Simulation summary

| formula | space group | system | theory | remark | result |
|---|---|---|---|---|---|
| Si(100)-(2×1):Cl with Cl–Si–Si–Cl dimers | - | C atom (in CH3; bonded to 3 H, and to Si of the surface) of reacted ZnMe2 (split into CH3ClZn (with Cl from the slab, with no bond to the surface) and CH3 (on Si)), coverage 0.85 per nm² | PBEsol ΔSCF on r2SCAN+rVV10 geometries | not checked against measurements; other products may be lower | core-level C 1s binding-energy shift (relative to C bonded to 3 H and Zn in gaseous ZnMe2) -0.49 eV |
| Si dangling-bond site (neighbours: two C, one O) near the SiO2-on-3C-SiC(001) interface | - | 0.8 Å into the 3C-SiC from interface 1 | HISS | one site in one model; shallow levels aren't counted | stable charge with the Fermi level at the VBM of 3C-SiC 1 e; stable charge with the Fermi level at the CBM of 3C-SiC 0.00 e |
| Ni3Si | Pm-3m, no. 221 | silver impurity atoms dissolved, rich limits set by the pure elements or spontaneous vacancies, ignoring other compounds | RPBE on r2SCAN geometries | the same calculation in r2SCAN missed its lab check; this route is in doubt | Ni-rich equilibrium activation enthalpy of diffusion via V_Ni, with its most stable site as the zero of energy 2.50 eV; Q (V_Ni mechanism, equilibrium, Si-rich, from the most stable site) 1.61 eV |
| GaAs(110) (initially clean) + 2.2 HBr(ads) per nm² | - | 1.35 nm² cell | HSE06//r2SCAN+rVV10 | r2SCAN+rVV10 missed its lab check on level shifts | vacuum-level shift ΔE_vac from the unmodified surface, with the slab-interior potential as reference 0.66 eV |
| O2 adsorbed on bare GaSb(110) | - | coverage 0.63 per nm², intact | HSE06-D3//r2SCAN+rVV10 | the same calculation in r2SCAN+rVV10 missed its lab check; a bond of the surface opens | E_ads (negative for stable adsorption) -1.04 eV |
| gaseous V(NtBu)Br3⁺ | - | doublet, cation of: tribromo(tert-butylimido)vanadium | ωB97X-D3(BJ) | - | zero-point energy 3.518 eV |
| clean Ru(0001) surface | - | band of the rock of CH3 bonded to C (mixed with the twist of CH2 bonded to C and Zn; the highest in wavenumber of 4 such; one mode per cell) at the reacting site before the step ZnEt* → Zn* + Et* (earlier: ZnEt2 dissociates at its bond to Et), 1.0 nm² cell | rev-vdW-DF2 | not checked against measurements | IR intensity per cell with the field normal to the surface 0.0 km/mol |
| Si vacancy near the SiO2/relaxed Si0.5Ge0.5(001) interface | - | 8.9 Å into the Si0.5Ge0.5 from interface 2, at a site bonded to 2 Ge + 2 Si | HSE | one site in one model | total spin magnetic moment (q = -1) 1 μ_B; closest Si···Ge approach across the vacancy at charge state -1 3.14 Å; maximum Hirshfeld spin moment on a single atom (Si), charge state -1 0.27 μ_B |
| the reaction Si2H6* → 2 SiH3* on Si-terminated NbSi2(10-12) precovered with 7.8 CH3O per nm² | - | 1.53 nm² cell | harmonic transition-state theory on RPBE//rev-vdW-DF2 | the surface itself rearranges; an adsorbed state may be short-lived; it may split as it lands; the barrier may be too low, as DFT didn't follow the whole path; the reactant is unbound in this method, so this means little | decadic logarithm of the forward rate coefficient in s⁻¹ at 200 °C -29.1; decadic logarithm of the forward rate coefficient in s⁻¹ at 300 °C -22.2; decadic logarithm of the forward rate coefficient in s⁻¹ at 400 °C -17.3 |
| single sodium adatom supported on monolayer HfS2 in the 1T phase | - | - | transition-state theory on r2SCAN+rVV10 | this method missed its lab check on barriers; may depend on the cell and k-mesh; only a scale, as the barrier is under 3 kT | single-path hopping rate in the most favorable direction at 400 °C 2.6e+11 s⁻¹ |
| iron adatom on a free-standing trigonal-prismatic (2H) MoSe2 monolayer | - | - | HSE | such values missed their lab check | (+1/0) level relative to the valence band maximum 1.22 eV; (+1/0) level's depth below the conduction band minimum 0.75 eV; absolute (+1/0) transition level (vacuum level = 0) -4.50 eV |
| β-Si3N4 | P6_3/m, no. 176 | tantalum on the silicon site, charge -1, atom: Ta with 5 N at 1.95 to 2.67 Å, part of the defect | HSE06 ΔSCF on r2SCAN geometries | such values missed their lab check, which had only other elements; the ground state's spin is unsure; the frozen core may make Ta's shifts 10 to 20% too large | Ta 4f core-level binding energy shift relative to substitutional Ta on the Si site in charge state +1 -3.28 eV |
| galena (PbS) | Fm-3m | Cr on Pb's site | DD-RSH-CAM | - | r_min(Cr–S), charge state q = 0 2.59 Å; off-center displacement of Cr (charge state 0) 0.00 Å |
| BaZrO3 | Pm-3m | cubic perovskite structure, in tension along [100], other stresses relaxed | r²SCAN | not checked against measurements; in r2SCAN an instability sets in before the peak | engineering strain corresponding to the ideal tensile strength 22.5 % |
| surface reaction SiCl3F_ads → SiCl2F_ads + Cl_ads on Ti5Si3(0001), Si/Ti termination | - | - | r2SCAN+rVV10//rev-vdW-DF2 | not checked against measurements; run without spin, with rev-vdW-DF2's change with spin added; the program warned about an electronic state | energy of reaction with all species adsorbed separately -2.12 eV |
| vapor-phase conversion of RuOF4 and SiCl4 into RuOClF3 and SiCl3F by exchange of ligands | - | - | ωB97X-D3(BJ) | - | length of the newly formed Ru–Cl bond in the first product 2.20 Å; Mayer bond order (MBO) of the newly formed Ru–Cl bond in the first product 1.06; Hirshfeld charge of Ru in the first product 0.91 e; length of the new silicon–fluorine bond in the second reaction product 1.58 Å; Mayer's bond order for the new silicon-fluorine bond in the second-listed product 1.18; Hirshfeld charge of the silicon atom in the second product 0.42 e |